We ran PW91 on RuOs3 [Imm2] and found that its N(E) within ~0.4 eV of EF is 0.678 states/eV per atom.
When YIn3N4 [Pm-3m] is calculated with DFT-PBEsol (remark: doubtful: the average over energy may be far from the value at the Fermi level itself, and can even change the other way), the N(E) within ~0.4 eV of EF is 0.221 states/eV per atom.
We ran DFT (LDA) on D024 HfPd3 [P6_3/mmc] and found that its N(E) within ~0.4 eV of EF is 0.152 states/eV per atom.
We ran PBE+D3(BJ) on Cd2ZnO3 [P-3m1] and found that its N(E) within ~0.4 eV of EF is 0.026 states/eV per atom.
When TaW2ZrSe5S3 [Pm] is calculated with PBE+D3(BJ), the N(E) within ~0.4 eV of EF is 0.513 states/eV per atom and the enthalpy of mixing ΔH_mix from the Pmm2 end members TaW2ZrS8 and TaW2ZrSe8 is 5.285 meV atom⁻¹.
When Ni4AuCuSn2 [R-3m] is calculated with DFT (r2SCAN), the N(E) within ~0.4 eV of EF is 0.517 states/eV per atom.
When GaBAs2 [P3m1] is calculated with WC, the N(E) within ~0.4 eV of EF is 0.079 states/eV per atom.
When Si3C [P3m1] is calculated with DFT-PBEsol, the N(E) within ~0.4 eV of EF is 0.205 states/eV per atom.